When subsurface interstitial N under the Si-terminated hexagonal MoSi2(10-11) surface (the most weakly bound atom of an adsorbed layer of 5.6 N atoms/nm² (4 per cell), with the others left on the surface, most stable site up to 2.15 Å deep) is calculated with r²SCAN+rVV10 on rescaled rev-vdW-DF2 geometries (remark: the same calculation in rev-vdW-DF2 missed its lab check on pure metals; the layer reconstructs the surface, and other reconstructions may be lower; metastable, as a structure with another adatom moved lies lower; reference state: metastable, as a structure with another adatom moved lies lower), the relative energy vs. surface N is 0.66 eV.
When Ti substituting for Sc at the coincidence interface of Al3Sc(111) with Ti-terminated TiN(111) (interfacial solute density of one atom per 0.87 nm², 1:4 surface cells in coincidence at 0°, TiN side strained by -3.4% and -3.4%) is calculated with RPBE (remark: not checked against measurements; an idealized interface, with no sites tried inside the TiN), the segregation energy at the most stable site, relative to a substitutional site in bulk Al3Sc (negative = favorable segregation) is -0.26 eV.
When Ti(CH3CH(CH3)O)4* on Ti5Si3(0001) (Si/Ti-terminated) is calculated with RPBE//rev-vdW-DF2 (remark: the same calculation in rev-vdW-DF2 missed its lab check), the chemisorption or physisorption energy (negative if bound) is -0.95 eV and the E_f (vs. Ti(s), CH4(g), H2O(g), H2(g)) is 5.81 eV.
When F on O's site next to N on O's site in HfSiO4 (space group I41/amd) (charge +1, spin 1/2, about Cs symmetry, nucleus: Si with 3 O at 1.62 to 1.63 Å and 1 N at 1.74 Å, 1.74 Å from the atom with the most spin) is calculated with DD-PBE0 on HSE06 geometries (remark: the isotropic part lacks core polarization), the ²⁹Si Fermi contact term is 34.2 MHz and the b(²⁹Si) (A∥ = a + 2b) is 1.02 MHz.